Computed values

a 4-layer stack of InSe in AbbA BccB CaaC BccB stacking, sites lettered from the bottom, anions in capitals by optB86b-vdW (remark: not checked against measurements) => calculated E<sub>gap</sub> 0.67 eV
wurtzite GaN [P63mc], Ge on Ga's site next to a vacancy of Ga, charge 0, spin 1, about C1 symmetry, nucleus: Ga with 4 N at 1.92 to 1.95 Å, 1.93 Å from the atom with the most spin by PBEsol on HSE06 geometries => ⁶⁹Ga quadrupole coupling constant -11.0 MHz, atomic spin population (Voronoi partitioning) 0.001 electrons
gaseous Al(nPr)Cl, name: chloro(propyl)aluminium by CCSD(T)//ωB97X-D3(BJ) (remark: not checked against measurements) => vertical ionization energy 7.54 eV, vertical first electron affinity 1.17 eV, AEA 1.60 eV, vertical detachment energy (VDE) of the anion 1.94 eV
Ga<sub>5</sub>Ni [I4/mcm, no. 140], at the r2SCAN equilibrium geometry by HSE06 => ballistic conductance per unit area across the (001) plane 0.552 ×10¹⁵ S/m², ballistic conductance per unit area across the (100) plane 0.332 ×10¹⁵ S/m², ballistic conductance per unit area across the (110) plane 0.308 ×10¹⁵ S/m², ballistic conductance per unit area across the (101) plane 0.434 ×10¹⁵ S/m², ballistic conductance per unit area across the (111) plane 0.398 ×10¹⁵ S/m²
diamond-cubic Ge [Fd-3m, no. 227], Vac<sub>Ge</sub>–O<sub>i</sub>, at the measured lattice, charge -1, spin 1/2, about Cs symmetry, nucleus: Ge with 4 Ge at 2.45 to 2.49 Å, 7.51 Å from the atom with the most spin by r2SCAN on HSE06 geometries (remark: probably depends on the cell's size; sensitive to the k-mesh) => atomic spin population (Voronoi partitioning) 0.026 electrons
clean (110) surface of molybdenum, inhibitor layer of diethyl sulfide (bound by Et2S → C2H5S* + C2H5*), 1.54 nm² surface unit cell by rev-vdW-DF2//r2SCAN+rVV10 (remark: r2SCAN+rVV10 missed its lab check on layers' densities and losses) => full-layer coverage, until sites run out or further molecules gain over 2.1 eV less than the first 2.6 molecules per nm²
elementary step *Si<sub>3</sub>H<sub>8</sub> + *F → *SiH<sub>3</sub>SiH<sub>2</sub>SiH<sub>2</sub> + *HF on the Si-terminated RhSi(011) surface (MnP structure, b < a < c) by optB88-vdW//rev-vdW-DF2 (remark: the same calculation in rev-vdW-DF2 missed its lab check; only an estimate, as no saddle converged) => activation energy relative to the separately adsorbed reactants 1.51 eV
gas-phase reaction SiH3(OMe) → SiH2(OMe) + H by a collision-limit estimate on ωB97M(2)//PBE0-D3(BJ) (remark: not checked against measurements) => log10 of an upper bound on the high-pressure rate constant in s⁻¹ at 200 °C -25.8, log10 of an upper bound on the high-pressure rate constant in s⁻¹ at 300 °C -18.3, log10 of an upper bound on the high-pressure rate constant in s⁻¹ at 400 °C -13.1
clean TiN(100), reaction [C2H6N]* + Ru(tmm)(CO)3 → [C2H6N]Ru(tmm)(CO)2* + CO (Ru(tmm)(CO)3 = tricarbonyl(trimethylenemethane)ruthenium) at a full inhibitor layer of bis(dimethylamino)dimethylsilane (bound by SiMe2(NMe2)2 → SiC4H12N* + C2H6N*; 1.1 per nm²), 1.78 nm² surface unit cell by r2SCAN+rVV10 (remark: not checked against measurements; its electronic state is in doubt; other bonds change too) => reaction energy from the separated reactants to the adsorbed products 0.68 eV, reaction energy including product desorption, relative to the separated reactants 1.68 eV
Ru [P63/mmc], randomly placed Si atoms on Ru sites, 12.0 per 100 lattice sites by PBEsol => typical spacing from one silicon atom to the closest other silicon atom 2.79 angstrom, typical interatomic distance from silicon to the closest ruthenium atom 2.54 angstrom, typical spacing from one ruthenium atom to the closest other ruthenium atom 2.60 angstrom
Ni substituting for one Cu atom at a depth of 3.6 Å in Cu(100) by BEEF-vdW on rescaled rev-vdW-DF2 geometries (remark: the same calculation in rev-vdW-DF2 missed its lab check on pure metals) => substitutional formation energy referenced to ferromagnetic solid Ni and to solid Cu -0.01 eV, solute segregation energy (zero at the corresponding site 5.4 Å deep, negative where this site is more stable) 0.01 eV
zinc-blende AlAs, Vac<sub>Al</sub>–Vac<sub>As</sub>, global-minimum configuration found for each charge state by HSE06 (remark: not checked against measurements) => (0/−2) CTL above the VBM 1.19 eV, d(E<sub>T</sub> − E<sub>V</sub>)/dp, 0/-2 level -84 meV/GPa, pressure derivative of the (0/-2) level depth below the conduction-band minimum 63 meV/GPa
amorphous mixed oxide of indium, gallium and zinc in the atomic proportions 2:3:1, Zn atom (bonded to 4 O; 2.28 Å from the defect) at interstitial H (charge -1; as H on metal; nearest metals Zn at 1.6 Å, Ga at 1.9 Å, Zn at 2.3 Å, Ga at 2.8 Å and Ga at 3.0 Å) by r2SCAN (remark: such values missed their lab check; a learned potential made the glass; usually not the lowest form at this charge) => ⁶⁷Zn NMR quadrupolar coupling parameter C_Q 26.4 MHz, quadrupole asymmetry parameter η 0.60
gas-phase dissociative electron attachment e⁻ + Zr(NMe2)(OH) → Zr(OH) + NMe2⁻ by B2GP-PLYP-D3(BJ)//ωB97X-D3(BJ) (remark: not checked against measurements; a ground state's spin is unsure; spin-contaminated) => 0 K thermochemical threshold energy 3.36 eV
polar orthorhombic (Pca21) Hf0.5Zr0.5O2 with Si on 6.25% of the cation sites, (111) film at -2% biaxial strain, one quasi-random Hf15Zr15Si2O64 cell by r2SCAN+rVV10 (remark: not checked against measurements; linear only in small fields) => mean static dielectric constant at fixed strain 26.9, film k value (static, out-of-plane, fixed strain) 29.1, κ along the long axis a (static, fixed strain) 18.9, static dielectric tensor component ε<sub>22</sub> at constant strain 27.2, static relative permittivity ε<sub>r</sub> along the polar c-axis at constant strain 34.4
SiMe3F adsorbed on bare Si(100), with buckled dimers (p(2×2)), coverage 0.85 × 10¹⁴ cm⁻², molecular state by r2SCAN+rVV10 (remark: at best metastable, as a reacted form is lower in r2SCAN+rVV10) => d<sub>min</sub>(F_ads-Si_surf) 1.96 angstrom, largest-magnitude change in Si-F bond length on adsorption (signed) 0.093 angstrom, largest-magnitude change in Si-C bond length on adsorption (signed) -0.016 angstrom
Ru2Si [Pnma], Ru on Si's site paired with one Si vacancy by r2SCAN (remark: not checked against measurements; its lowest form is Ru vacancy plus 2 × Ru on Si's site; a lower path may exist) => saddle-point volume minus initial-state volume for a jump along b 5.5 Å3, harmonic transition state theory (hTST) attempt frequency for jumps along b 220 THz, magnitude of the imaginary frequency at the saddle point along b 6.0 THz
thermal ALD of RuAl on Al-terminated RuAl(100) from Ru(Me-amd)2(CO)2, then Al(CH3)2Cl, then H2, doses: 10 Pa for 2 s then 100 Pa for 10 s then 100 Pa for 10 s, with 5 s purges, Me-amd: N,N'-dimethylacetamidinate by a mean-field microkinetic model on rev-vdW-DF2 (worse than guessing on published processes) (remark: this model missed its lab check; depends on steps whose barriers are unknown; growth from the precursor alone may be false; the precursor already loosens a ligand as it lands; the model has no sink for the precursor's carbon, so any that stays limits growth; no growth of RuAl, with solid C favoured; that may be false, as this functional puts deposition too far uphill; not yet steady) => net number of Al atoms deposited per unit area per cycle at 200 °C 0.017 atoms/nm², net number of Ru atoms deposited per unit area per cycle at 200 °C 0.00 atoms/nm²
interstitial O in amorphous Ga-Zn oxide (Ga:Zn = 5:1), at a site where it rests at charge 0 as a peroxide ion, with O bonded to Ga at 1.90 Å, and O bonded to Ga at 1.92 Å, Ga at 2.01 Å, Fermi level at the conduction band minimum, against ½O2 by HSE06 (relaxed in HSE06) (remark: a learned potential made the glass; not checked against measurements, and a related check on crystals missed; one site in one model) => charged-state formation energy (q = 0) 1.25 eV, charged-state formation energy (q = -1) -0.02 eV, charged-state formation energy (q = -2) -2.00 eV
hydroxylated m-ZrO<sub>2</sub>(-111) with 4.5 bridging OH groups per nm², reaction O-H* + SiH(NMe2)3 → O-SiH(NMe2)2* + HNMe2 (first ligand exchange), surface cell area 1.33 nm² by transition-state theory on ωB97M-V//r2SCAN+rVV10 (remark: r2SCAN+rVV10 missed its lab check on barriers; a more strongly bound state lies off this path) => log10 of the surface reaction rate constant in s⁻¹, starting from the adsorbed state, at 100 °C 4.8, log10 of the surface reaction rate constant in s⁻¹, starting from the adsorbed state, at 200 °C 6.5, log10 of the surface reaction rate constant in s⁻¹, starting from the adsorbed state, at 300 °C 7.5, log10 of the surface reaction rate constant in s⁻¹, starting from the adsorbed state, at 400 °C 8.2
gaseous Ga(NMe2)3, name: tris(dimethylamido)gallium by ωB97X-D3(BJ) => zero point energy (ZPE) 6.732 eV
gaseous PbBr⁻, triplet, anion of: lead monobromide by ωB97X-D3(BJ) => R_Pb–Br 2.745 angstrom
MgO [Fm-3m, no. 225], Mg knock-on, single 56.3 eV recoil event, 6 O nearest neighbours, 184-atom supercell at 0 K, initial velocity ~3° from [211] and 37° from the vector to one of those neighbours, aimed to miss the O atom 3.5 Å ahead by 1.1 Å by r2SCAN molecular dynamics => potential energy relative to the perfect crystal at 3.19 fs 3.19 eV, potential energy relative to the perfect crystal at 4.81 fs 7.48 eV, potential energy relative to the perfect crystal at 7.05 fs 12.42 eV, potential energy relative to the perfect crystal at 10.08 fs 14.71 eV, potential energy relative to the perfect crystal at 15.51 fs 29.49 eV, potential energy relative to the perfect crystal at 22.87 fs 24.40 eV
lone hafnium atom on a free-standing one-layer 1T-PtS<sub>2</sub> membrane with one missing S atom in the top face by RPBE on r2SCAN+rVV10 geometries (remark: the same calculation in r2SCAN+rVV10 missed its lab check) => saddle-point energy for permeation relative to the free atom -3.73 eV, energy change from an adatom on the pristine sheet to the transition state for crossing the sheet 0.95 eV